amorphous CaMgSi2O6 network, one triplet O2 molecule
functional: rev-vdW-DF2 on r2SCAN+rVV10 geometries
remark: not checked against measurements; a learned potential made the glass; the search can miss sites where the gas takes an electron or reacts
E_sol (most stable site, vs. free gas, < 0 if bound, median of 5 cells): 0.42 eV

amorphous LaAlO3, one N2 molecule
functional: r2SCAN+rVV10
remark: not checked against measurements; a learned potential made the glass; in some cells counted from a lower form of the glass
E_sol (most stable site, vs. free gas, < 0 if bound, median of 5 cells): 0.60 eV
median solution energy over 5 cells with zero-point correction (most favourable site in each, relative to the free gas, negative if bound): 0.66 eV

amorphous TiSi2O6, one N2 molecule
functional: r2SCAN+rVV10
remark: not checked against measurements; a learned potential made the glass
E_sol (most stable site, vs. free gas, < 0 if bound, median of 5 cells): -0.30 eV
median solution energy over 5 cells with zero-point correction (most favourable site in each, relative to the free gas, negative if bound): -0.28 eV

porous organosilicate glass (SiCOH) with two methyl groups to three Si (modelled as Si27C18O45H54), one NO molecule
functional: PBE0-D3(BJ) on r2SCAN+rVV10 geometries
remark: not checked against measurements; the glass is a bond-switching model; the search can miss sites where the gas takes an electron or reacts
E_sol (most stable site, vs. free gas, < 0 if bound, median of 5 cells): -0.20 eV

bond-switching model of amorphous SiO2 at normal density, one NO molecule
functional: rev-vdW-DF2 on r2SCAN+rVV10 geometries
remark: not checked against measurements; the glass is a bond-switching model; the search can miss sites where the gas takes an electron or reacts
E_sol (most stable site, vs. free gas, < 0 if bound, median of 5 cells): -0.30 eV

amorphous SnO2 network, one triplet O2 molecule
functional: r2SCAN+rVV10
remark: not checked against measurements; a learned potential made the glass; the search can miss sites where the gas takes an electron or reacts
E_sol (most stable site, vs. free gas, < 0 if bound, median of 5 cells): 0.99 eV
median solution energy over 5 cells with zero-point correction (most favourable site in each, relative to the free gas, negative if bound): 1.05 eV

amorphous SiBCN with 8% H (modelled as Si28B24N54C8H10), one NO molecule
functional: PBE0-D3(BJ) on r2SCAN+rVV10 geometries
remark: not checked against measurements; the glass is a bond-switching model; the search can miss sites where the gas takes an electron or reacts; for the intact gas, which may also react with the glass; in some cells counted from a lower form of the glass, or a structure isn't fully relaxed, or another electronic state may be lower
E_sol (most stable site, vs. free gas, < 0 if bound, median of 5 cells): -0.32 eV